First-principles data

compound	symmetry	case	functional	result
Bi₀.₂₅Sc₀.₇₅FeO₃	R3c	statistically disordered mixed crystal	r²SCAN+U	mixing energy 32.6 meV/atom; interaction parameter 0.869 eV per shared site; net spin moment 0.00 μB/atom; density 5.59 g/cm³; volume above Vegard's law -0.1 %
SrO₀.₅N₁.₅	I4/mmm	statistically disordered mixed crystal	r2SCAN meta-GGA	mixing energy 94.5 meV/atom; interaction parameter 0.756 eV per shared site; density 4.24 g/cm³; volume above Vegard's law 1.2 %
In₀.₈₇₃Sb₀.₁₂₇P	F4̄3m	statistically disordered mixed crystal	r²SCAN+rVV10	mixing energy 23.2 meV/atom; interaction parameter 0.417 eV per shared site; density 4.74 g/cm³; volume above Vegard's law -1.4 %
Lu0.75Tb0.25VO4	I41/amd	random alloy	r2SCAN meta-GGA	mixing energy 1.1 meV/atom; interaction parameter 0.035 eV per shared site; density 6.12 g/cm³; volume above Vegard's law 0.0 %
Gd₀.₂₅Y₀.₇₅AlO₃	Pnma	statistically disordered mixed crystal	r2SCAN meta-GGA	mixing energy 1.3 meV/atom; interaction parameter 0.034 eV per shared site; net spin moment 0.00 μB/atom; density 5.88 g/cm³; volume above Vegard's law 0.0 %
Cu₂Hg₀.₂₅Mn₀.₇₅GeS₄	Pmn2₁	statistically disordered mixed crystal	r2SCAN meta-GGA	mixing energy 1.3 meV/atom; interaction parameter 0.057 eV per shared site; net spin moment 0.00 μB/atom; density 4.53 g/cm³; volume above Vegard's law 0.0 %
Zr0.75Nb0.25O2	P21/c	random alloy	r2SCAN meta-GGA	mixing energy 17.1 meV/atom; interaction parameter 0.273 eV per shared site; density 5.89 g/cm³; volume above Vegard's law 0.5 %
Nb₂.₄₂₉Hf₂.₅₇₁Te₄	I4/m	statistically disordered mixed crystal	r2SCAN meta-GGA	mixing energy -18.8 meV/atom; interaction parameter -0.135 eV per shared site; density 9.53 g/cm³; volume above Vegard's law -0.3 %
Zr₀.₈₇₅Ru₀.₁₂₅O₂	P2₁/c	statistically disordered mixed crystal	r2SCAN meta-GGA	mixing energy 45.2 meV/atom; interaction parameter 1.240 eV per shared site; net spin moment 0.00 μB/atom; density 5.89 g/cm³; volume above Vegard's law 0.8 %
CaV₁.₅Al₀.₅O₄	P2₁/c	statistically disordered mixed crystal	r²SCAN+U	mixing energy 8.7 meV/atom; interaction parameter 0.162 eV per shared site; density 4.47 g/cm³; volume above Vegard's law 0.1 %
BaSi₀.₈₇₅Ge₀.₁₂₅O₃	P2₁2₁2₁	statistically disordered mixed crystal	r2SCAN meta-GGA	mixing energy 1.1 meV/atom; interaction parameter 0.053 eV per shared site; density 4.49 g/cm³; volume above Vegard's law 0.0 %
Mn₂.₅Zr₂.₅Si₃	P6₃/mcm	statistically disordered mixed crystal	r2SCAN meta-GGA	mixing energy 124.4 meV/atom; interaction parameter 0.796 eV per shared site; net spin moment 1.00 μB/atom; density 5.62 g/cm³; volume above Vegard's law 5.6 %
NiTi₀.₇₅Mn₀.₂₅O₃	R3̄	statistically disordered mixed crystal	r²SCAN+U	mixing energy 8.7 meV/atom; interaction parameter 0.231 eV per shared site; net spin moment 0.25 μB/atom; density 5.21 g/cm³; volume above Vegard's law 0.0 %
MnAl₀.₂₅Mg₀.₇₅Ge	P4/nmm	statistically disordered mixed crystal	r2SCAN meta-GGA	mixing energy 25.2 meV/atom; interaction parameter 0.402 eV per shared site; net spin moment 0.00 μB/atom; density 4.94 g/cm³; volume above Vegard's law 1.5 %
Ca₀.₂₄₆Sr₀.₇₅₄O	Fm3̄m	statistically disordered mixed crystal	r2SCAN meta-GGA	mixing energy 22.9 meV/atom; interaction parameter 0.246 eV per shared site; density 4.67 g/cm³; volume above Vegard's law 0.4 %
HgS₀.₃₈₁Te₀.₆₁₉	P3₂21	statistically disordered mixed crystal	r²SCAN+rVV10	mixing energy 26.4 meV/atom; interaction parameter 0.224 eV per shared site; density 8.50 g/cm³; volume above Vegard's law 1.7 %